Calculations on gaseous Zn(SH)2 (name: bis(sulfanyl)zinc) with G0W0@ωB97X-D3(BJ)//ωB97X-D3(BJ) (remark: not checked against measurements) yield a binding energy of occupied level 2 counted down from the HOMO, degenerate levels counted once of 10.8 eV, a binding energy of occupied level 3 counted down from the HOMO, degenerate levels counted once of 12.1 eV, a binding energy of occupied level 4 counted down from the HOMO, degenerate levels counted once of 14.0 eV, a binding energy of occupied level 5 counted down from the HOMO, degenerate levels counted once of 14.1 eV, a binding energy of occupied level 6 counted down from the HOMO, degenerate levels counted once of 18.0 eV and a binding energy of occupied level 7 counted down from the HOMO, degenerate levels counted once of 22.2 eV.

Calculations on gaseous Sb(OH)3 (name: trihydroxoantimony) with G0W0@ωB97X-D3(BJ)//ωB97X-D3(BJ) (remark: not checked against measurements) yield a binding energy of occupied level 2 counted down from the HOMO, degenerate levels counted once of 11.5 eV, a binding energy of occupied level 3 counted down from the HOMO, degenerate levels counted once of 11.9 eV, a binding energy of occupied level 4 counted down from the HOMO, degenerate levels counted once of 12.3 eV, a binding energy of occupied level 5 counted down from the HOMO, degenerate levels counted once of 13.0 eV, a binding energy of occupied level 6 counted down from the HOMO, degenerate levels counted once of 13.5 eV and a binding energy of occupied level 7 counted down from the HOMO, degenerate levels counted once of 14.4 eV.